DFT results

Crystal & Symmetry & Functional & Result \\
\hline
Sr4SeS3 & P4/mmm & r²SCAN+rVV10 & one-dimensional r.m.s. amplitude of vibration of strontium atoms at 298 K 0.093 angstrom; one-dimensional r.m.s. amplitude of vibration of selenium atoms at 298 K 0.090 angstrom; one-dimensional r.m.s. amplitude of vibration of sulfur atoms at 298 K 0.094 angstrom \\
Ca$_2$SiB$_2$O$_7$ & P$\bar{4}$2$_1$m & r²SCAN & one-dimensional r.m.s. amplitude of vibration of calcium atoms at 298 K 0.070 angstrom; one-dimensional r.m.s. amplitude of vibration of silicon atoms at 298 K 0.056 angstrom; one-dimensional r.m.s. amplitude of vibration of boron atoms at 298 K 0.065 angstrom; one-dimensional r.m.s. amplitude of vibration of oxygen atoms at 298 K 0.070 angstrom \\